With PBEsol, we obtain for Mo substituting for In (site 1 of 3) in In7Te10 (space group R32) (1 in 14) a total spin magnetic moment of the cell of 1 Bohr magnetons and a maximum atom-resolved spin moment of 0.730 Bohr magnetons.
Calculations on Cd4ZnS5 (space group I-4) with PBEsol yield a heat of formation of -0.65 eV per atom.